Simulation summary

r2SCAN gives Si at an interstitial site in tetragonal Gd2Mo3O12 a change in total magnetic moment of the cell on adding one Si atom of 2 μ_B.